Q: What does DFT-HSE06 give for NaInCl2 [R-3m, No. 166]?
A: The theoretical bandgap is 3.10 eV.

Q: What does r2SCAN+rVV10 give for ZrNi4P2 [P4_2/mnm, No. 136]?
A: The heat of formation is -0.86 eV atom⁻¹.

Task: estimate the DFT-PBEsol result for BaSbTe2 [P4/mmm] (wavelength: 532, thickness: 10).
Answer: chroma in the L*a*b* color space 11, solar absorptance of a flat surface 35 %, visible light transmission (VLT) at 10 nm film thickness 37 %, width of the hyperbolic energy window 0.00 eV and variation of reflectance R with polarisation at 532 nm 8 points

Task: estimate the r2SCAN+rVV10 result for WGeAs [C2/m].
Answer: theoretical bandgap 0.00 eV

Task: estimate the DFT-PBEsol result for RbSbClF5 [Cmcm, No. 63].
Answer: net magnetic moment μ 0.00 μB per atom

Task: estimate the r2SCAN+rVV10 result for Li4Al3H3 [R-3m, No. 166].
Answer: crystallographic density D_x 1.63 g/cm^3, atomisation energy per atom 2.74 eV atom⁻¹ and DOS(E_F) 0.169 per eV per atom

Task: estimate the r2SCAN+D4 result for gold(III) oxide chloride (AuOCl) [P2_1/c, No. 14].
Answer: min. optical phonon freq. (Γ point) 80 cm^-1 and max. Gamma-point phonon frequency (incl. LO/TO splitting) 677 cm^-1

Task: estimate the r2SCAN+D4 result for RhPo3 [Pnma].
Answer: mean atomic volume 29.5 Å^3/atom

Task: estimate the DFT-r2SCAN result for BiZnO3 [R3, No. 146].
Answer: theoretical bandgap 1.27 eV

Task: estimate the DFT-r2SCAN result for MgRh2P [Fm-3m, No. 225].
Answer: net magnetic moment μ 0.26 μB per atom

Q: What does r2SCAN+rVV10 give for LiScS2 [P-3m1, No. 164]?
A: The ε(0) is 18.1.

Task: estimate the r2SCAN+D4 result for 3R-tungsten(IV) selenide.
Answer: crystallographic density D_x 9.06 g/cm^3 and decomposition energy ΔE_d (compound minus competing phases) -615 meV/atom
Experiment gives WSe2 (hexagonal, P63/mmc) a density of 9.2 g/cm³ (298 K).